Formula, Space group, System, Functional, Remark, Result
Fe6Co5Ni, Cmmm, +1% biaxial strain in the (001) plane, EAM (force field), -, E_strain 0.823 meV atom⁻¹; average in-plane stress (σ_xx + σ_yy)/2 (tensile > 0) 1.188 GPa
WMoCuAl5, P4/mmm, "+3% biaxial strain in the (110) plane, other dimensions held", PBE, -, E_strain 29.69 meV atom⁻¹; average in-plane stress (σ_xx + σ_yy)/2 (tensile > 0) 10.04 GPa
Sn3SeTe2, P-3m1, -0.75% biaxial strain in the (0001) plane, PBE, -, E_strain 0.818 meV atom⁻¹; average in-plane stress (σ_xx + σ_yy)/2 (tensile > 0) -0.560 GPa
Ti2N2O, Cmc21, "-4.5% uniaxial strain along [100], other dimensions held", PET-OMat-S (machine-learned potential), -, "E_strain 13.78 meV atom⁻¹; σ (uniaxial, tension positive) -5.170 GPa"
Bi2TeSe, P3m1, +2% biaxial strain in the (0001) plane, GFN1-xTB (tight binding), -, E_strain 4.046 meV atom⁻¹; average in-plane stress (σ_xx + σ_yy)/2 (tensile > 0) 1.145 GPa
Ti6CN5, P2/m, "+3% uniaxial strain along [010], other dimensions held", GFN1-xTB (tight binding), -, "E_strain 10.56 meV atom⁻¹; σ (uniaxial, tension positive) 10.27 GPa"
GaN, -, +0.75% biaxial strain in the (0001) plane, PET-OMat-S (machine-learned potential), -, E_strain 1.765 meV atom⁻¹; average in-plane stress (σ_xx + σ_yy)/2 (tensile > 0) 3.123 GPa
GaPb3, P63/mmc, +1% biaxial strain in the (0001) plane, PBE, doubtful, E_strain 1.395 meV atom⁻¹
HfMn6Sn6, P6/mmm, "+1.5% uniaxial strain along [0001], other dimensions held", PET-OMat-S (machine-learned potential), -, "E_strain 2.361 meV atom⁻¹; σ (uniaxial, tension positive) 2.789 GPa"
PbCdSSe, R3m, +1% uniaxial strain along [0001], PBE, -, "E_strain 0.400 meV atom⁻¹; σ (uniaxial, tension positive) 0.546 GPa"
CaSrTi2O6, Amm2, -1% biaxial strain in the (001) plane, rigid-ion Morse (force field), doubtful, E_strain 2.685 meV atom⁻¹; average in-plane stress (σ_xx + σ_yy)/2 (tensile > 0) -3.738 GPa
monoclinic RbTaO3, -, "+3.6% uniaxial strain along [010], other dimensions held", PBEsol, -, "E_strain 9.797 meV atom⁻¹; σ (uniaxial, tension positive) 5.411 GPa"